Q: What does r2SCAN+rVV10 give for MnGeSe4 (space group C2/m)?
A: The mean distance between the selenium site and the 3 closest atoms is 2.516 angstrom.

Task: estimate the r2SCAN+rVV10 result for NbHfPt2Se8 (space group C2/m).
Answer: mean distance between the selenium site and the 3 closest atoms 2.573 angstrom

Q: What does r2SCAN+rVV10 give for WNbSe4 (space group Cm)?
A: The mean distance between the selenium site and the 3 closest atoms is 2.567 angstrom.